DFT results

(211)-oriented L12 Pd₃Ti surface (Pm3̄m) / DFT (r2SCAN) / surface energy γ 2.02 J/m^2
MnZnO₃ (R3̄) / DFT (r2SCAN) / K0 195 GPa